When boron in an interstitial position in 4H-SiC (4H polytype, charge +3, C3v symmetry, local vibrational mode: the highest of 2, in a phonon gap) is calculated with r2SCAN, the fraction of the mode's kinetic energy localized on the defect's B atom is 0.19, the mode KE fraction on one C (1.75 Å from defect B) is 0.07, the fraction of the mode's kinetic energy on a Si atom 2.31 Å from the defect's B atom (largest fraction among 3 such atoms) is 0.07, the squared amplitude of the normalized mass-weighted eigenvector on a Si atom 2.31 Å from the defect B, 2nd largest of 3 such values is 0.06 and the kinetic energy fraction of the mode localised on the 3rd largest contributor of the 3 Si neighbours at 2.31 Å from the defect B is 0.06. When the complex formed by oxygen in an interstitial position and a platinum substitutional in diamond cubic Si (charge 0, Cs symmetry, local vibrational mode: the highest of 2, an asymmetric Si-O-Si stretch) is calculated with r2SCAN, the fraction of the mode's kinetic energy localized on the defect's O atom is 0.81, the fraction of the mode's kinetic energy on a Si atom 1.62 Å from the defect's O atom (larger fraction of 2 such atoms) is 0.10, the fraction of the mode's kinetic energy on a Si atom 1.62 Å from the defect's O atom (smaller fraction of 2 such atoms) is 0.09 and the vibration angle of the defect's O atom from a ⟨111⟩ direction is 0 °.